1. Ti on In's site near the interface of amorphous HfO2 on amorphous In2O3, 3.0 Å into the amorphous In2O3 from interface 1: DFT-HSE06 (remark: one site in one model; shallow levels aren't counted) stable charge state at the VBM of amorphous In2O3 3 e, stable defect charge for the Fermi level at the bottom of the conduction band of amorphous In2O3 1 e